{"formula": "wurtzite InN", "sg": "P63mc", "case": "Si on In's site", "xc": "DD-RSH-CAM", "r_min(Si–N), charge state q = +1 [angstrom]": 1.80, "Si displacement from the ideal lattice site, charge state +1 [angstrom]": 0.01}
{"formula": "clean monoclinic HfO2(001)", "case": "ordered monolayer of the amine C10H6F17N (R-NH2 → RNH2*, R = 1H,1H,2H,2H-perfluorodecyl), 1.9 molecules/nm², 1 per cell", "xc": "rev-vdW-DF2", "remark": "this kind of calculation missed its lab check", "d_SAM (top uncoated-surface atom to top adsorbate atom, excl. H) [angstrom]": 8.2}
{"formula": "clean (0001) surface of ruthenium", "case": "reaction Ru(cymene)(chd) → C16H21Ru* + H* (by C-H scission; Ru(cymene)(chd) = (1,3-cyclohexadiene)(p-cymene)ruthenium) at a full inhibitor layer of aniline (bound by aniline → C6H6N* + ½ H2; 1.9 per nm²), less one molecule per cell,, lateral cell area 1.57 nm², under 10 Pa of gas", "xc": "transition-state theory on optB88-vdW//r2SCAN+rVV10", "remark": "not checked against measurements; a higher saddle may lie on the way; with estimated vibrations", "log10(k_rev/s⁻¹) at 250 °C": 11.2, "log10 of the reaction probability at 250 °C": 0.0}
{"formula": "a free-standing (001) film of 6 cation layers cut from polar orthorhombic (Pca21) HfO2", "case": "polar axis c, 1×2 cell, with 2 × (OH⁻ added on the positive face and H⁺ added on the negative face), doped with 1 Ce for Hf per 52 Å² cell, dopants in the middle layers", "xc": "one-shot HSE06 on r2SCAN+rVV10 orbitals and geometries", "remark": "not checked against measurements; includes a lasting rearrangement of the host; sensitive to the arrangement of H; the k-mesh can miss a band edge", "ionization potential (IP) on the positive-polarization side [eV]": 7.65, "IP on the negative side of the polarization [eV]": 6.37, "Eea (positively polarised face) [eV]": 2.93, "electron affinity E_vac − EC on the side with negative bound polarization charge [eV]": 1.65, "calculated band-gap energy (counting any surface states) [eV]": 4.71}
{"formula": "the gas-phase dissociation W(CO)4(PH3)⁺ → W(CO)3(PH3)⁺ + CO", "xc": "ωB97M-V//ωB97X-D3(BJ)", "remark": "not checked against measurements; far from the other functionals", "energy of dissociation at 0 K [eV]": 1.73}
{"formula": "first-order saddle point on the gas-phase ligand-exchange pathway from SiH3N(CH3)2 + SiH2I2 to SiH3I + SiH2IN(CH3)2", "case": "reaction path with spin multiplicity 1", "xc": "ωB97X-D3(BJ)", "Si-N distance (forming bond) [angstrom]": 1.85, "Mayer bond order of the developing silicon–nitrogen bond": 0.80}
{"formula": "conversion of H2O and InCl2(PH2)(H2O) to PH3 and InCl2(OH)(H2O) in an aqueous medium", "case": "non-ionized species at 1 mol·L⁻¹ in pure water, solvent not modeled explicitly", "xc": "LC-ωPBE-D3(BJ)/SMD//B3LYP-D4", "remark": "checked against only a few measurements", "free energy of reaction ΔGr (T = 25 °C) [kJ mol⁻¹]": 28.6}
{"formula": "bare Mo(110)", "case": "reaction HfCl4 → HfCl3* + Cl* at a full inhibitor layer of butanethiol (bound by BuSH → C4H9S* + ½ H2; 5.9 per nm²), 1.54 nm² cell, gas at 10 Pa", "xc": "transition-state theory on rev-vdW-DF2//r2SCAN+rVV10", "remark": "not checked against measurements; from a constrained structure, not a true saddle; the inhibitors move aside, over an unknown barrier; the top may be a constrained point on the way into the layer; with estimated vibrations", "log10 of the rate constant from the adsorbed state in s⁻¹ at 250 °C": -21.0}
{"formula": "clean TiN(100)", "case": "reaction HfCl4 → HfCl3* + Cl* at a full inhibitor layer of butanal (bound by butanal → C4H7O* + ½ H2; 5.6 per nm²), 1.78 nm² of surface per supercell", "xc": "optB88-vdW//r2SCAN+rVV10", "remark": "not checked against measurements; other bonds change too", "reaction energy from the separated reactants to the adsorbed products [eV]": -1.21}
{"formula": "AsEt3 adsorbed on bare Cu(111)", "case": "molecularly adsorbed at 0.67 per nm²", "xc": "r2SCAN+rVV10", "remark": "this method missed its lab check", "binding energy to the surface (negative if bound) [eV]": -1.79}
{"formula": "monoclinic P21/c Hf0.5Zr0.5O2 with 12.5% of the cation sites substituted by W and 6.25% left vacant for charge compensation", "case": "zero pressure, one Zr14Hf12W4O64 SQS", "xc": "PBEsol", "remark": "not checked against measurements", "calculated band-gap energy (counting any defect levels) [eV]": 2.74}
{"formula": "low quartz (silicon dioxide)", "case": "hydrogen in an interstitial position adjacent to a phosphorus-for-silicon substitution (H_i–P_Si), charge +1, spin 1/2, about C1 symmetry, nucleus: O with 1 P at 1.55 Å and 1 Si at 1.68 Å, 1.55 Å from the atom with the most spin", "xc": "DD-PBE0 on HSE06 geometries", "remark": "this charge is never the stable one", "a_iso(¹⁷O) [MHz]": -26.4, "A_dip(¹⁷O) (A∥ = A_iso + 2A_dip) [MHz]": -20.1, "¹⁷O CQ [MHz]": -6.69, "site spin magnetisation (Voronoi-cell integration) [electrons]": 0.103}
{"formula": "a-InGaZnO (In:Ga:Zn = 3:1:1)", "case": "Ga atom (bonded to 5 O; 3.96 Å from the defect) at an O vacancy holding two H (charge +2; as one H on metal and a hydroxyl; the missing O was bonded to 3 In; nearest metals In at 1.8 Å, In at 2.5 Å, In at 2.7 Å, Zn at 3.3 Å and In at 3.5 Å)", "xc": "r2SCAN", "remark": "such values missed their lab check; a learned potential made the glass", "gallium-71 quadrupolar coupling C_Q [MHz]": 12.5, "quadrupolar asymmetry parameter ηQ": 0.77}
{"formula": "low-density amorphous InGaZnO4 (5.24 g/cm³)", "case": "Zn atom (bonded to 3 O; to 4 O without the defect; 2.47 Å from the defect) at an O vacancy holding one H (charge -1; as H on metal; the missing O was bonded to 2 Ga and 2 Zn; nearest metals Ga at 1.8 Å, Zn at 2.5 Å, Ga at 2.9 Å, In at 3.3 Å and Zn at 3.5 Å)", "xc": "r2SCAN", "remark": "such values missed their lab check; a learned potential made the glass; it may ionize in a larger cell; metals trap two of the electrons, and in HSE06 such forms are almost never as stable as charge +1; includes a lasting rearrangement of the glass", "⁶⁷Zn quadrupole coupling constant (C_Q) [MHz]": 53.0, "quadrupolar asymmetry parameter ηQ": 0.44}
{"formula": "zinc-blende Si0.5Ge0.5", "sg": "F-43m", "case": "oxygen in an interstitial position adjacent to hydrogen in an interstitial position (O_i–H_i), an ordered alloy, charge -1, Cs symmetry, local vibrational mode: the 4th highest of 8, a bend or wag of H across its bond to Si", "xc": "r2SCAN", "H→D isotope shift of the defect's harmonic vibrational frequency [cm^-1]": -216.7, "H/D wavenumber ratio in the harmonic approximation on deuteration of the defect": 1.380, "isotopic shift Δν in the harmonic approximation (³⁰Si relative to ²⁸Si at a site 1.60 Å from the H of the defect) [cm^-1]": -0.7}
{"formula": "gas-phase ion-pair production with cation rearrangement (e⁻ + CH2FCH2F → CH2FCH2⁺ + F⁻ + e⁻)", "case": "parent molecule: 1,2-difluoroethane", "xc": "r2SCAN-D4//ωB97X-D3(BJ)", "remark": "not checked against measurements", "thermochemical threshold Eth(0 K) [eV]": 9.08}
{"formula": "OH-terminated α-Al2O3(0001) with 15.3 bridging OH nm⁻²", "case": "band of the symmetric C-H stretch of CH3 bonded to O (one mode per cell) at the reacting site after the step O-H* + Hf(MeCp)2Me(OMe) → O-Hf(MeCp)2(OMe)* + CH4, computational cell 1.4 nm² in area", "xc": "rev-vdW-DF2", "remark": "such values missed their lab check in r2SCAN+rVV10; the product may have lower forms", "harmonic frequency ω [cm^-1]": 2847}
{"formula": "Tl at the Σ5 symmetric tilt grain boundary on the (310) plane with [001] tilt axis in fcc Au", "case": "optimal segregation site, A = 0.54 nm² per solute atom", "xc": "r2SCAN", "r_min(Tl–Au) measured from the solute [angstrom]": 2.92, "Bader charge on the Tl solute atom [e]": 0.55, "atomic volume of the Tl solute (Voronoi) [Å3]": 21.7}
{"formula": "gas-phase dissociative ionization e⁻ + SnMe2Et → SnMe2⁺ + C2H5 + 2 e⁻", "xc": "r2SCAN-D4//ωB97X-D3(BJ)", "remark": "not checked against measurements", "thermochemical threshold Eth(0 K) [eV]": 8.96}
{"formula": "single gas-phase pair of neutral Cr and Lu atoms", "case": "lowest potential curve found, separated-atom asymptote set to zero", "xc": "scalar-relativistic Hartree-Fock", "remark": "not checked against measurements", "interatomic potential at 2.2 Å [eV]": 2.039, "interatomic potential at 2.4 Å [eV]": 0.963}
{"formula": "gas-phase reaction Ti(C5Me5)(OMe)3 → Ti(C5Me5)H(OMe)2 + HCHO", "xc": "ωB97M-V//PBE0-D3(BJ)", "remark": "not checked against measurements", "single-step enthalpy barrier at 298 K [kJ mol⁻¹]": 228.2, "activation Gibbs energy ΔG‡ at 298 K and 1 bar for a single step [kJ mol⁻¹]": 235, "activation Gibbs energy ΔG‡ at 500 K and 1 bar for a single step [kJ mol⁻¹]": 238, "activation Gibbs energy ΔG‡ at 700 K and 1 bar for a single step [kJ mol⁻¹]": 239}
{"formula": "the gas-phase reaction RhI3 → RhI2 + I", "xc": "a collision-limit estimate on ωB97M(2)//PBE0-D3(BJ)", "remark": "not checked against measurements; a ground state's spin is unsure", "log10 k∞ (s⁻¹), upper bound, 200 °C": -5.2, "log10 k∞ (s⁻¹), upper bound, 300 °C": -1.4, "log10 k∞ (s⁻¹), upper bound, 400 °C": 1.2}
{"formula": "O⁻ production by DEA to gas-phase NiOF with NiF as the neutral fragment", "xc": "r2SCAN-D4//ωB97X-D3(BJ)", "remark": "not checked against measurements; an electronic state is unsure", "thermochemical threshold Eth(0 K) [eV]": 3.13}
{"formula": "wurtzite AlN", "sg": "P63mc", "case": "Zr on Al's site, charge +1", "xc": "r2SCAN", "remark": "such values missed their lab check", "initial-state N 1s core-level shift (CLS) in binding energy vs. pristine bulk, mean over 3 atoms 2.0 Å from the defect centre [eV]": 0.75, "defect-induced change in the 1s binding energy of one nitrogen atom 2.1 Å from the center of the defect (initial-state model, relative to the perfect crystal) [eV]": 0.89, "defect-induced change in the 1s binding energy of one nitrogen atom 2.9 Å from the center of the defect (initial-state model, relative to the perfect crystal) [eV]": 0.93}
{"formula": "gas-phase ion-pair formation e⁻ + MoO2MeCl → MoO2Cl⁻ + CH3⁺ + e⁻", "xc": "CCSD(T)//ωB97X-D3(BJ)", "remark": "not checked against measurements; some of this molecule's thresholds have a large triples correction; a ground state's spin is unsure", "thermochemical threshold Eth(0 K) [eV]": 10.37}
{"formula": "H loss from adsorbed Mo(NH3)I to give Mo(NH2)I* and H* on β-Mo2N(001) with Mo/N termination", "xc": "r2SCAN+rVV10//rev-vdW-DF2", "remark": "the same calculation in rev-vdW-DF2 missed its lab check", "energy barrier for the surface reaction from the adsorbed initial state [eV]": 0.88}
{"formula": "Al(111) whose terrace holds 3.6 H atoms per nm²", "case": "etch step *AlH2 + *H → AlH3(g) (the Al is an adatom, and takes H from the terrace), periodic surface cell, 1.10 nm² in area", "xc": "r2SCAN+rVV10", "remark": "not checked against measurements; a higher saddle may lie on the way; the saddle may be that of another motion", "reaction barrier [eV]": 0.03, "barrier for the reverse step, starting from the adsorbed products [eV]": 0.50, "overall barrier including desorption (largest rise from any state to a later one) [eV]": 1.36}
{"formula": "gaseous AsHF", "case": "name: fluorohydridoarsenic", "xc": "ωB97M-V without VV10//ωB97X-D3(BJ)", "dipole moment [D]": 1.91}
{"formula": "CH3OH* dissociation to CH2OH* + H* on CO/Rh(111) with 9.9 CO species/nm²", "case": "slab area 1.01 × 10⁻¹⁴ cm² per cell", "xc": "optB88-vdW//rev-vdW-DF2", "remark": "the same calculation in rev-vdW-DF2 missed its lab check on clean surfaces' barriers; the barrier may be too high, as the path starts above the reactants' lowest state", "energy barrier for the surface reaction from the adsorbed initial state [eV]": 0.98, "reverse reaction barrier with respect to separately adsorbed products [eV]": 0.39, "TS energy shift, covered minus clean surface, gas-referenced [eV]": 0.11}
{"formula": "monoclinic P21/c Hf0.5Zr0.5O2 with 12.5% of the cation sites substituted by Mo and 6.25% left vacant for charge compensation", "case": "zero pressure, one Zr14Hf12Mo4O64 SQS", "xc": "HSE06", "one third of the trace of the static dielectric tensor at fixed strain": 20.1, "lowest principal static dielectric constant at constant strain": 16.8, "intermediate principal value of the clamped static dielectric tensor": 20.5, "maximum principal static dielectric constant, strain-clamped": 23.1}
{"formula": "a-InGaZnO (In:Ga:Zn = 2:1:2)", "case": "O atom (bonded to 3 In and 1 Ga at 1.97 to 2.60 Å), defect-free quenched configuration #3", "xc": "HSE06 on r2SCAN geometries", "remark": "such values missed their lab check; a learned potential made the glass", "¹⁷O quadrupole coupling C_Q (eQV_zz/h) [MHz]": 3.97}
{"formula": "[FeCl(H2O)5]²⁺(aq) ⇌ [FeCl(OH)(H2O)4]⁺(aq) + H⁺(aq)", "xc": "PBE0-D3(BJ)/SMD//B3LYP-D4 with 12 explicit outer waters", "remark": "the same calculation in ωB97M-V/SMD missed its lab check; the method's mean absolute error on like measurements is 2.2 log units", "pK_a at 25 °C": 3.5}